Compound	Space group	System	Theory	Remark	Result
(1 0 0)-oriented BaAl$_4$ surface	I4/mmm	13.6 Å film	PBEsol+D3(BJ)	doubtful	electronic DOS in a window of about ±0.2 eV centered on the Fermi energy 0.372 states/eV per atom
(11$\bar{2}$0)-oriented AlZr surface	P$\bar{6}$m2	10.8 Å film	r²SCAN	-	electronic DOS in a window of about ±0.2 eV centered on the Fermi energy 0.685 states/eV per atom
WGeSi	Cmcm	(001) surface, 11.6 Å film	PBE	-	electronic DOS in a window of about ±0.2 eV centered on the Fermi energy 0.625 states/eV per atom
Nb4C3	R-3m	(11-20) surface, 7.8 Å film	PBEsol	-	electronic DOS in a window of about ±0.2 eV centered on the Fermi energy 0.620 states/eV per atom
(10$\bar{1}$0)-oriented IrCuAl$_2$ surface	P6$_3$mc	7.2 Å film	PBEsol	-	electronic DOS in a window of about ±0.2 eV centered on the Fermi energy 0.497 states/eV per atom
(11$\bar{2}$0)-oriented ThAl$_2$ surface	P6/mmm	8.8 Å film	r²SCAN	-	electronic DOS in a window of about ±0.2 eV centered on the Fermi energy 0.760 states/eV per atom
(0 1 0)-oriented ScNb$_2$VB$_4$ surface	Amm2	5.0 Å film	PBE	-	electronic DOS in a window of about ±0.2 eV centered on the Fermi energy 0.851 states/eV per atom
CdIn$_2$	-	film, in (001) orientation,, about 8 Å thick ({111} on the underlying cubic axes), with Ga for the outermost In	PBEsol	doubtful: the k-mesh, or the interpolation on it, may be too coarse	electronic DOS in a window of about ±0.2 eV centered on the Fermi energy 0.727 states/eV per atom
(0001)-oriented InC surface	P6$_3$/mmc	5.0 Å film	revPBE+D3(BJ)	-	electronic DOS in a window of about ±0.2 eV centered on the Fermi energy 0.674 states/eV per atom
(0 1 0)-oriented ReCoP surface	Pnma	5.7 Å film	LDA	-	electronic DOS in a window of about ±0.2 eV centered on the Fermi energy 1.162 states/eV per atom
Lu2AlGaB8	Amm2	(010) surface, 13.8 Å film	PBEsol	-	electronic DOS in a window of about ±0.2 eV centered on the Fermi energy 0.270 states/eV per atom
(1 1 0)-oriented copper surface	-	11.3 Å film	r²SCAN	-	electronic DOS in a window of about ±0.2 eV centered on the Fermi energy 0.274 states/eV per atom
WMoTe$_4$	Pmn2$_1$	nanosheet, 1 layer	rev-vdW-DF2	-	electronic DOS in a window of about ±0.2 eV centered on the Fermi energy 0.185 states/eV per atom
In$_2$SbBi	P2$_1$/m	-	PBE	doubtful	electronic DOS in a window of about ±0.2 eV centered on the Fermi energy 0.265 states/eV per atom
(1 0 0)-oriented RuCoAl surface	I4mm	7.1 Å film	PBE	-	electronic DOS in a window of about ±0.2 eV centered on the Fermi energy 0.933 states/eV per atom; spin polarization near the Fermi level -17.03 %; largest on-site spin moment 1.502 μ_B
(10$\bar{1}$0)-oriented hcp magnesium surface	-	11.0 Å film	LDA (VWN)	-	electronic DOS in a window of about ±0.2 eV centered on the Fermi energy 0.411 states/eV per atom
Ni$_2$Cu$_5$	C2/m	-	r²SCAN	-	electronic DOS in a window of about ±0.2 eV centered on the Fermi energy 0.490 states/eV per atom
WC-type NbN	P-6m2	(11-20) surface, 7.4 Å film	PBEsol	-	electronic DOS in a window of about ±0.2 eV centered on the Fermi energy 0.568 states/eV per atom
B2 NiMn	Pm-3m	-	PBEsol	-	electronic DOS in a window of about ±0.2 eV centered on the Fermi energy 0.763 states/eV per atom; spin polarization near the Fermi level -66.15 %; largest on-site spin moment 3.340 μ_B
PdSe2	Pa-3	(111) surface, 10.9 Å film	PBEsol	-	electronic DOS in a window of about ±0.2 eV centered on the Fermi energy 0.704 states/eV per atom
(0 1 0)-oriented beta-zirconium monosilicide surface	-	9.9 Å film	PBEsol	-	electronic DOS in a window of about ±0.2 eV centered on the Fermi energy 0.916 states/eV per atom
(0 0 1)-oriented Pt2Mo-type VNi$_2$ surface	Immm	11.3 Å film	r²SCAN	-	electronic DOS in a window of about ±0.2 eV centered on the Fermi energy 1.168 states/eV per atom
(1 1 0)-oriented Fe$_3$Ni$_2$ surface	C2/m	11.2 Å film	PBE	-	electronic DOS in a window of about ±0.2 eV centered on the Fermi energy 0.919 states/eV per atom; spin polarization near the Fermi level -52.43 %; largest on-site spin moment 2.894 μ_B
Pd$_3$In	-	film, in (100) orientation,, about 8 Å thick ({110} on the underlying tetragonal axes), with Mg for the outermost In	PBEsol	-	electronic DOS in a window of about ±0.2 eV centered on the Fermi energy 0.725 states/eV per atom